Simulation summary

Crystal; Symmetry; Functional; Result
monoclinic Ni6O24P7; P21/m, no. 11; r2SCAN+U; "average Bader volume of Ni 9.3 Å³; average Bader volume of P 2.8 Å³; average Bader volume of O 13.8 Å³"
tetragonal GaNi9Sb2; P4/mmm, no. 123; r2SCAN; "average Bader volume of Ni 11.3 Å³; average Bader volume of Ga 11.3 Å³; average Bader volume of Sb 15.9 Å³"
tetragonal BiPd12Y3; P4/mmm, no. 123; r2SCAN; "average Bader volume of Y 13.2 Å³; average Bader volume of Pd 18.0 Å³; average Bader volume of Bi 18.5 Å³"
SrTi2Sb2O; P4/mmm; r2SCAN; "average Bader volume of Sr 20.8 Å³; average Bader volume of Ti 10.7 Å³; average Bader volume of Sb 39.0 Å³; average Bader volume of O 12.8 Å³"
tetragonal Ba5In4Zn; P4/mmm, no. 123; r2SCAN; "average Bader volume of Ba 31.4 Å³; average Bader volume of Zn 38.5 Å³; average Bader volume of In 45.8 Å³"
tetragonal Dy4O7S3Si2; I41/amd, no. 141; r2SCAN; "average Bader volume of Dy 14.0 Å³; average Bader volume of Si 2.7 Å³; average Bader volume of O 13.0 Å³; average Bader volume of S 26.1 Å³"
tetragonal Ni4PdPt3; P4/mmm, no. 123; r2SCAN; "average Bader volume of Ni 10.0 Å³; average Bader volume of Pd 15.1 Å³; average Bader volume of Pt 16.6 Å³"
orthorhombic CuLa2RbS4; Cmcm, no. 63; r2SCAN+rVV10; "average Bader volume of Rb 27.0 Å³; average Bader volume of La 21.1 Å³; average Bader volume of Cu 14.4 Å³; average Bader volume of S 31.3 Å³"
cubic Ba2NbNdO6; Fm-3m, no. 225; r2SCAN; "average Bader volume of Ba 24.2 Å³; average Bader volume of Nd 15.6 Å³; average Bader volume of Nb 8.7 Å³; average Bader volume of O 14.7 Å³"
MgPt3; Cmmm; r2SCAN; "average Bader volume of Mg 5.1 Å³; average Bader volume of Pt 18.6 Å³"
La2Rh2Pd4B; P4/mmm; r2SCAN; "average Bader volume of La 18.3 Å³; average Bader volume of Rh 17.6 Å³; average Bader volume of Pd 18.3 Å³; average Bader volume of B 7.2 Å³"
monoclinic Na2NpS6Sc2; C2/m, no. 12; r2SCAN; "average Bader volume of Na 9.5 Å³; average Bader volume of Sc 10.2 Å³; average Bader volume of Np 18.7 Å³; average Bader volume of S 32.2 Å³"